First-principles data

formula, symmetry, theory, result
rhombohedral Rb6SnCl8, "R-3, No. 148", r2SCAN+rVV10, mh* (ab plane) 22 mₑ; c-axis hole effective mass 28 mₑ
trigonal RbBiNiCl6, "P312, No. 149", r2SCAN+U+rVV10, mh* (ab plane) 18 mₑ; c-axis hole effective mass 23 mₑ
monoclinic C11H13Cl2N3O8, "P2_1, No. 4", r2SCAN+rVV10, hole effective mass along a 1.8 mₑ
orthorhombic Na2UTeO7, "Ama2, No. 40", r2SCAN, c-axis hole effective mass 3.6 mₑ; effective mass of holes in the b direction 20 mₑ; hole effective mass along a 40 mₑ
Na6Sn2S7, C2/c, r2SCAN, mh* at 23° from [10−1] 1.5 mₑ; mh* at 4° from [101] 5.9 mₑ; effective mass of holes in the b direction 14 mₑ
orthorhombic TmCuS2, "Pnma, No. 62", r2SCAN, effective mass of holes in the b direction 0.74 mₑ; c-axis hole effective mass 1.3 mₑ; hole effective mass along a 2.1 mₑ
tetragonal Mg14CoMnO16, "P4/mmm, No. 123", r2SCAN+U, mh* (ab plane) 33 mₑ; c-axis hole effective mass 1.1 mₑ
triclinic C9H10O4, "P1, No. 1", r2SCAN+rVV10, hole effective mass along a 1.7 mₑ; mh* at 14° from [011] 31 mₑ
monoclinic C11H9N3O2, "P2_1, No. 4", r2SCAN+rVV10, hole effective mass along a 2.0 mₑ; effective mass of holes in the b direction 7.8 mₑ
orthorhombic CsSc3F10, "Pmma, No. 51", r2SCAN, c-axis hole effective mass 1.6 mₑ; effective mass of holes in the b direction 13 mₑ
triclinic AlVO3, "P-1, No. 2", r2SCAN+U, effective mass of holes at 38° to the ac-plane normal 3.9 mₑ; hole effective mass at 26° from the normal to the bc plane 11 mₑ
orthorhombic BaLaON, "Pmc2_1, No. 26", r2SCAN, hole effective mass along a 0.66 mₑ; c-axis hole effective mass 2.5 mₑ; effective mass of holes in the b direction 7.6 mₑ
rhombohedral Ca2BrCl3, "R-3m, No. 166", r2SCAN+rVV10, mh* (ab plane) 2.5 mₑ; c-axis hole effective mass 0.78 mₑ
monoclinic Cs2PuO2Br4, "C2/m, No. 12", r2SCAN+rVV10, mh* at 22° from [101] 1.2 mₑ; effective mass of holes in the b direction 1.8 mₑ; mh* at 15° from [10−1] 6.1 mₑ
dugganite-type Pb3Mn3(TeO6)(PO4)2, -, r2SCAN+U, mh* (ab plane) 3.9 mₑ; c-axis hole effective mass 5.7 mₑ
C10H11NO8Zn, P21, r2SCAN+rVV10, hole effective mass at 2° from the a axis 2.0 mₑ; effective mass of holes in the b direction 9.8 mₑ; effective mass of holes at 2° to the ab-plane normal 27 mₑ